Simulation summary

Calculations on a sheet of SnZnSe2 with DFT (PBE) (remark: doubtful) yield an IP of 5.47 eV.

Calculations on a sheet of Sn2STe (under an in-plane biaxial strain of +1%) with HSE06@PBE yield an IP of 4.24 eV.

With revPBE, we obtain for a sheet of PbSnO2 (uniaxial strain of +1.5% parallel to the shortest primitive vector) (remark: doubtful) an IP of 5.37 eV.

With DFT (PBEsol), we obtain for a sheet of Ga3Se2S (remark: doubtful) an IP of 5.63 eV.

With r2SCAN+rVV10, we obtain for a sheet of GeSb2S4 (uniaxial strain of +2.4% in the sheet plane, transverse to the shortest primitive vector, no Poisson relaxation) (remark: doubtful) an IP of 5.21 eV.

Calculations on a sheet of bismuth sulphide (Bi2S3) (with the lattice vectors of Bi2Se3) with HSE06@PBE yield an IP of 6.30 eV.

With r2SCAN meta-GGA, we obtain for a sheet of SnSiSSe3 (+1.2% biaxial strain in its plane) (remark: doubtful) an IP of 5.99 eV.

Calculations on a sheet of Sb2SeTe2 (uniaxial strain of -1% parallel to the shortest primitive vector) with DFT (PBEsol) (remark: doubtful) yield an IP of 5.42 eV.

Calculations on a sheet of tungsten(IV) sulfide (WS2) (under an in-plane biaxial strain of +2%) with r2SCAN meta-GGA yield an IP of 5.77 eV.

With PBE+D3, we obtain for a sheet of Bi2Te2S (remark: doubtful) an IP of 5.35 eV.

With DFT (PBE), we obtain for a sheet of ZrPtS4 (uniaxial strain of +2% in the sheet plane, transverse to the shortest primitive vector, no Poisson relaxation) an IP of 6.21 eV.

Calculations on a sheet of HfTiS2Se2 (uniaxial strain of +1% parallel to the shortest primitive vector) with DFT (PBE) (remark: doubtful) yield an IP of 5.69 eV.